{"formula": "HfSiO4", "sg": "I41/amd", "case": "Er on Si's site", "xc": "DD-RSH-CAM", "remark": "this method missed its lab check; 4f levels left out", "transition level above valence band (0/-1) [eV]": 2.64, "transition level below conduction band (0/-1) [eV]": 6.25}